Simulation summary

[r2SCAN+SOC] Ta3NbPt (Cm, monoclinic) (remark: doubtful: it includes the strain energy of another functional's geometry): heat of formation = -0.22 eV per atom